hexagonal BaAs [P63/mmc] was studied in optPBE-vdW, where its formation energy from the elements equals -1.1 eV/atom.
Within r2SCAN, rhombohedral CuMg3O4 [R-3m] is found to have a formation energy from the elements of -2.4 eV/atom.
orthorhombic Ba2Ca2ZnCu [Amm2] was studied in LDA (remark: doubtful: it includes the strain energy of another functional's geometry), where its formation energy from the elements equals -0.1 eV/atom.
trigonal Pb4Zn4Se7Te [P3m1] was studied in vdW-DF3-opt1 (remark: doubtful: it includes the strain energy of another functional's geometry), where its formation energy from the elements equals -0.4 eV/atom.
Within r2SCAN, β-Fe2PO5 (remark: not the ground state) is found to have a formation energy from the elements of -2.0 eV/atom.
Within LAK, monoclinic AgCd2GaTe4 [Pm] is found to have a formation energy from the elements of -0.4 eV/atom.
Within SevenNet-l3i5+D3(BJ) (machine-learned potential), monoclinic ordered Al0.5Ga0.5Se [Cm] is found to have a formation energy from the elements of -0.6 eV/atom.
orthorhombic bismuth niobate [Cmcm] was studied in PBEsol, where its formation energy from the elements equals -2.1 eV/atom.